DFT results

compound  case  theory  remark  result
reaction Mo((CH3)3CN)2(N(CH3)2)* → Mo((CH3)3CN)2* + N(CH3)2* on Mo(111)  -  harmonic transition-state theory on RPBE//rev-vdW-DF2  -  log10 of the forward rate constant in s⁻¹ (200 °C) 13.0; log10 of the forward rate constant in s⁻¹ (300 °C) 13.1; log10 of the forward rate constant in s⁻¹ (400 °C) 13.1; log10 of the backward rate constant in s⁻¹ (300 °C, per site at unit coverages) 6.6
reaction Ru(C2H5)Cp(CO)2* + O* → Ru(CH3CH)Cp(CO)2* + OH* on Ru(0001) precovered with 5.0 O per nm²  1.59 nm² cell  harmonic transition-state theory on rev-vdW-DF2  this method missed its lab check on clean surfaces' barriers; may be too fast, as any rise to the separated fragments isn't counted  log10 of the forward rate constant in s⁻¹ (200 °C, per site at unit coverages) 2.9; log10 of the forward rate constant in s⁻¹ (300 °C, per site at unit coverages) 4.6; log10 of the forward rate constant in s⁻¹ (400 °C, per site at unit coverages) 5.9
H abstraction from SiH4* forming SiH3* and H* on Rh(111) functionalized with 1.3 acac per nm²  1.57 nm² cell, acac: acetylacetonate  harmonic transition-state theory on rev-vdW-DF2  this method missed its lab check on clean surfaces' barriers; it may split as it lands; the path may rise further; only an estimate, as no saddle converged; further bonds break past the saddle  log10 of the forward rate constant in s⁻¹ (200 °C) 12.3; log10 of the forward rate constant in s⁻¹ (300 °C) 12.3; log10 of the forward rate constant in s⁻¹ (400 °C) 12.3
PF2* dissociation to PF* + F* on the NiAl(110) surface exposing both Al and Ni  -  harmonic transition-state theory on RPBE//rev-vdW-DF2  -  log10 of the forward rate constant in s⁻¹ (200 °C) 10.8; log10 of the forward rate constant in s⁻¹ (300 °C) 11.0; log10 of the forward rate constant in s⁻¹ (400 °C) 11.2; log10 of the backward rate constant in s⁻¹ (300 °C, per site at unit coverages) 4.3